Computed values

r2SCAN on r2SCAN+rVV10 geometries run on vacuum-separated ZrO₂ (101) slab containing 6 cation planes and constructed from the tetragonal structure (space group P42/nmc), indexed on a 3.6 × 3.6 × 5.2 Å cell, bare, doped with 2 Dy for Zr and 1 O vacancy per 45 Å² cell, dopants in the outermost cation layer (remark: not checked against measurements) finished: solution energy (taking up bixbyite Dy2O3 and giving off monoclinic ZrO2) = -0.645 eV per Dy, change on doping in the vacuum-level step (face near the dopants minus far face) = -0.45 eV